Calculated properties

GGA-PBE predicts that a (1 0 0)-oriented surface of tetragonal BaCdSbF in P4/nmm, #129 (film thickness 7.0 Å) has an E_vac − E_CBM of 2.78 eV.
GGA-PBEsol predicts that monoclinic ordered Sc₀.₈In₀.₂N in C2/m, #12 has an E_form of -1.62 eV/atom.
GGA-PBEsol gives hexagonal HfZr₅N₆ in P-6m2, #187 an E_form of -1.93 eV/atom.
r²SCAN gives a (11-20)-oriented surface of rhombohedral ordered Ge₀.₇₅Si₀.₂₅ in R3m, #160 (film thickness: 9.8 Å, termination: H) an ionization potential (IP) of 4.55 eV.
GGA-PBEsol gives neutral Hᵢ in rock-salt scandium(III) nitride (32-atom host supercell, Sc-rich regime) an energy of formation of 0.74 eV.
r²SCAN gives the (100) surface of ZrTiN in Pmn21 (6.4 Å film) (remark: doubtful: it includes the strain energy of another functional's geometry) a surface formation energy of 2.37 J m-2.
optB88-vdW predicts that a 2D slab of monoclinic BiGaTa₂Se₈ in P2, #3 (layer count 2) has an E_vac − E_CBM of 5.07 eV.
r²SCAN predicts that a (10-10)-oriented surface of hcp gold (film thickness 20.2 Å) has an E_vac − EF of 5.23 eV. As measured, Au (Fm-3m) has a work function of 5.32 eV.
GGA-PBEsol gives a (1 0 0)-oriented surface of tetragonal RhAuPb₄ in I422, #97 (film thickness 10.7 Å) (remark: doubtful: it includes the strain energy of another functional's geometry) a surface formation energy of 0.54 J m-2.
GGA-PBEsol gives a (001)-oriented slab of CuAuSn (film thickness ca. 13 Å, Miller indices {001} in the underlying tetragonal lattice, Sb substitution at the outermost Sn positions) (remark: doubtful) an electronic DOS in a window of about ±0.2 eV centered on the Fermi energy of 0.405 states/eV per atom.
HSE gives the (110) surface of rock-salt CsCl in Fm-3m (4.9 Å film) an E_vac − E_CBM of 1.06 eV.
GGA-PBEsol predicts that a (1 1 1)-oriented surface of L12 Au₃Ni (film thickness 11.5 Å) has an E_vac − EF of 5.30 eV.
r2SCAN+rVV10 gives the (111) surface of alpha-Sn in Fd-3m (11.3 Å film, hydrogen-capped) (remark: doubtful: it includes the strain energy of another functional's geometry) a γ (relative to bulk and molecular H₂) of 0.495 J m-2.
HSE06@PBE gives a (11-20)-oriented surface of wurtzite gallium monophosphide (film thickness 7.7 Å) an E_vac − E_CBM of 3.54 eV. In the lab, GaP (cubic, F-43m) shows an electron affinity of 4 eV.
rVV10 gives the (110) surface of SnS2 in I-42d (10.9 Å film) (remark: doubtful: it includes the strain energy of another functional's geometry) a surface formation energy of 0.65 J m-2.
HSE06@PBE gives the (110) surface of zinc-blende SiGe in F-43m (5.9 Å film, hydrogen-capped) an ionization potential (IP) of 5.05 eV.